1. La3Au4In4 [Immm]: r2SCAN unscreened plasma energy of free electrons 3.22 eV, least unscreened plasma energy over polarisations 2.70 eV, lowest plasmon 11.81 eV, sunlight absorbed by an opaque piece 41 %, daylight through a 10 nm film 22 %, width of hyperbolic range 0.00 eV
2. SrCuZn2 [R-3m]: r2SCAN unscreened plasma energy of free electrons 6.04 eV, least unscreened plasma energy over polarisations 3.15 eV, lowest plasmon 10.36 eV, plasmonic quality −ε1/ε2 at 633 nm 1.0, sunlight absorbed by an opaque piece 31 %, daylight through a 10 nm film 50 %
3. tetragonal Y$_{4}$SbTe$_{3}$ [I4/mmm]: r2SCAN+rVV10 unscreened plasma energy of free electrons 4.73 eV, least unscreened plasma energy over polarisations 3.73 eV, lowest plasmon 1.74 eV, width of clear window above plasmon 0.00 eV, sunlight absorbed by an opaque piece 51 %, daylight through a 10 nm film 69 %
4. trigonal Ca$_{3}$ScAl$_{8}$ [P3m1]: r2SCAN unscreened plasma energy of free electrons 4.18 eV, least unscreened plasma energy over polarisations 4.08 eV, lowest plasmon 13.59 eV, plasmonic quality −ε1/ε2 at 633 nm 0.04, sunlight absorbed by an opaque piece 35 %, daylight through a 10 nm film 20 %
5. orthorhombic La$_{2}$PtCuZn$_{4}$ [Amm2]: r2SCAN unscreened plasma energy of free electrons 3.42 eV, least unscreened plasma energy over polarisations 2.89 eV, lowest plasmon 12.58 eV, plasmonic quality −ε1/ε2 at 633 nm 0.08, sunlight absorbed by an opaque piece 39 %, daylight through a 10 nm film 20 %
6. orthorhombic VRhIr$_{2}$ [Ama2]: r2SCAN unscreened plasma energy of free electrons 4.83 eV, least unscreened plasma energy over polarisations 4.63 eV, sunlight absorbed by an opaque piece 34 %, daylight through a 10 nm film 6 %, width of hyperbolic range 0.00 eV, mean interband ε2 from 800 to 2500 nm 45
7. MgCu2-type GdRu$_{2}$: r2SCAN unscreened plasma energy of free electrons 4.81 eV, lowest plasmon 10.23 eV, plasmonic quality −ε1/ε2 at 633 nm 0.42, sunlight absorbed by an opaque piece 33 %, daylight through a 10 nm film 16 %, mean interband ε2 from 800 to 2500 nm 47
8. orthorhombic SrIrCu [Imma]: r2SCAN unscreened plasma energy of free electrons 3.86 eV, least unscreened plasma energy over polarisations 2.82 eV, lowest plasmon 12.14 eV, plasmonic quality −ε1/ε2 at 633 nm 0.09, sunlight absorbed by an opaque piece 43 %, daylight through a 10 nm film 25 %
9. monoclinic PtAu$_{2}$Zn$_{8}$ [C2/m]: r2SCAN unscreened plasma energy of free electrons 7.25 eV, least unscreened plasma energy over polarisations 6.40 eV, lowest plasmon 12.74 eV, plasmonic quality −ε1/ε2 at 633 nm 1.2, sunlight absorbed by an opaque piece 24 %, daylight through a 10 nm film 31 %
10. V6RhAl [Pm-3]: r2SCAN unscreened plasma energy of free electrons 2.90 eV, lowest plasmon 10.35 eV, plasmonic quality −ε1/ε2 at 633 nm 0.19, sunlight absorbed by an opaque piece 33 %, daylight through a 10 nm film 14 %, mean interband ε2 from 800 to 2500 nm 67
11. orthorhombic Y$_{3}$Cu$_{4}$Si$_{4}$ [Immm]: r2SCAN unscreened plasma energy of free electrons 3.13 eV, least unscreened plasma energy over polarisations 2.41 eV, lowest plasmon 15.76 eV, sunlight absorbed by an opaque piece 51 %, daylight through a 10 nm film 25 %, width of hyperbolic range 0.00 eV
12. rhombohedral LiYbS$_{2}$ (lithium ytterbium sulfide) [R-3m]: r2SCAN unscreened plasma energy of free electrons 0.92 eV, lowest plasmon 19.00 eV, sunlight absorbed by an opaque piece 81 %, daylight through a 10 nm film 86 %, mean interband ε2 from 800 to 2500 nm 5.5
13. Sr2Ca2Pd3 [C2/m]: r2SCAN unscreened plasma energy of free electrons 3.41 eV, least unscreened plasma energy over polarisations 2.72 eV, lowest plasmon 6.44 eV, plasmonic quality −ε1/ε2 at 633 nm 0.55, sunlight absorbed by an opaque piece 44 %, daylight through a 10 nm film 48 %
14. rhombohedral RhTeS$_{2}$ [R-3m]: r2SCAN unscreened plasma energy of free electrons 4.04 eV, least unscreened plasma energy over polarisations 1.84 eV, lowest plasmon 20.73 eV, interband onset 0.45 eV, sunlight absorbed by an opaque piece 50 %, daylight through a 10 nm film 30 %
15. tetragonal Y$_{5}$PSe$_{4}$ [I4/mmm]: r2SCAN unscreened plasma energy of free electrons 4.64 eV, least unscreened plasma energy over polarisations 3.19 eV, lowest plasmon 2.26 eV, width of clear window above plasmon 0.00 eV, plasmonic quality −ε1/ε2 at 633 nm 0.71, sunlight absorbed by an opaque piece 44 %
16. orthorhombic Sc$_{2}$Pd$_{3}$Si$_{4}$ [Cmce]: r2SCAN unscreened plasma energy of free electrons 2.90 eV, least unscreened plasma energy over polarisations 2.77 eV, lowest plasmon 18.03 eV, sunlight absorbed by an opaque piece 44 %, daylight through a 10 nm film 26 %, width of hyperbolic range 0.00 eV